Computed values

| crystal | symmetry | system | theory | remark | result |
|---|---|---|---|---|---|
| (010) monoclinic GaZnCuSe3 surface | Cm | 4.0 Å thick | PET-MAD-S 1.6+D3(BJ) (machine-learned potential) | - | surface energy 0.5 J/m2 |
| (101) tetragonal AlFe2Ti3 surface | P4/mmm | 5.6 Å thick | PBEsol | - | work function 4.0 eV |
| La4AgZn3 | P4/mmm | Pd substituting for Ag, 1 in 4 | PBEsol | - | substitution energy -0.9 eV |
| orthorhombic Ru3NiIr12 | Immm | - | r2SCAN | - | mean distance from Ru to its 12 nearest neighbours 2.702 Å |
| La2Pd4AuSb3 | C222 | - | HSE06 | - | density of states within about 0.4 eV of the Fermi level 0.313 states/eV per atom |
| hexagonal CuPdLa2Ge2 | P-6m2 | - | HSE06 | - | density of states within about 0.4 eV of the Fermi level 0.445 states/eV per atom |
| hexagonal SnAu2Ba | P63/mmc | - | HSE06 | - | elastic constant C33 66.25 GPa; elastic constant C44 16.69 GPa; Poisson's ratio (Hill average) 0.311 |
| tetragonal Al3AsSb2 | I-4m2 | - | PBEsol | - | lowest optical phonon at the zone centre (negative if imaginary) 59.27 cm⁻¹ |
| monoclinic Cd2Sr3P4 | C2/m | phosphorus-site carbon (8-fold site), 1-in-16 replacement | r2SCAN | - | substitution energy 3.7 eV |
| monoclinic WTl2Cl4Br2 | C2/m | - | PET-OMat-S (machine-learned potential) | without LO-TO splitting | highest zone-center phonon frequency 318 cm-1 |
| Ba4Ag3Cu | Pmm2 | neutral Ba vacancy (next to 3 Ag and 4 Cu), 32-atom cell | r²SCAN+SOC | - | density of states within about 0.4 eV of the Fermi level 0.708 states/eV per atom |
| NbTa2P | - | thin film exposing the (010) face, slab thickness of about 14 Å, indexed in the ordered cell, Nb atoms nearest the surface replaced with V | HSE06 | - | work function 4.6 eV |
| monoclinic Sn2AuPdLa | P21/m | - | PBEsol | - | bulk modulus 99 GPa |
| (110) tetragonal Mn3V2Ta surface | P4/mmm | 8.2 Å thick | PBEsol | doubtful | net magnetic moment 0.2 μB/atom |
| Fr2Tl3I5 | C2/m | - | PET-MAD-S 1.6 (machine-learned potential) | - | bulk modulus 11 GPa |
| tetragonal Ga2CuPtY | P4/nmm | yttrium-site zirconium, 1-in-6 replacement | r2SCAN | - | density of states within about 0.4 eV of the Fermi level 0.489 states/eV per atom |